DFT results

| Compound | System | Functional | Remark | Li site-projected magnetic moment inside the PAW augmentation sphere, defect charge +2 [Bohr magnetons] | Li site-projected magnetic moment inside the PAW augmentation sphere, defect charge 0 [Bohr magnetons] |
|---|---|---|---|---|---|
| zircon (ZrSiO4) | substitutional Li on the Si site | r²SCAN | this charge state isn't settled | 0.00 | 0.00 |